Task: estimate the MACE-MPA-0+D3(BJ) (machine-learned potential) result for ordered Sn₀.₂₅Ge₀.₅Si₀.₂₅Te₀.₅S₁.₅ (No. 1).
Answer: shear modulus (Hill average) 14.65 GPa, Young's modulus (Hill average) 37.71 GPa, highest zone-centre vibration of the computed cell 469.8 cm⁻¹, energy of mixing from SnGe2SiTe8 and SnGe2SiS8 in the P-4 structure 16.00 meV/atom, Poisson's ratio (Hill average) 0.287 and longitudinal speed of sound in a polycrystal 3.558 km/s

Q: What does r2SCAN+rVV10 give for PbGe₃Se₄ (No. 6)?
A: The shear modulus (Hill average) is 16.73 GPa, the Young's modulus (Hill average) is 42.21 GPa, the energy of mixing from GeSe and PbSe in the R-3m structure is 35.00 meV/atom and the Poisson's ratio (Hill average) is 0.261.